First-principles data

We ran GGA-PBEsol on Zr2Mo5CrN8 in P2/m, monoclinic (+3.6% biaxial strain in the (001) plane) (remark: doubtful) and found that its largest spin moment on one atom is 1.732 μB and its energy relative to the unstrained cell is 43.99 meV/atom.

When alpha-manganese sulfide is calculated with HSEsol (remark: not the ground state), the largest spin moment on one atom is 4.525 μB. In experiments on it, the ordered moment is 5 μB (α, for Mn, 4.2 K).

When Co5O8 in F-43m, cubic is calculated with GGA-PBEsol, the largest spin moment on one atom is 2.494 μB.

We ran GGA-PBE on LaBiFe2O6 in R3, rhombohedral and found that its largest spin moment on one atom is 3.696 μB.